Within HSEsol, Mg2SiGeN4 (Pc) (remark: doubtful: it includes the strain energy of another functional's geometry) is found to have a formation energy referenced to the Pna21 phases of MgSiN2 and MgGeN2 of 2.261 meV per atom.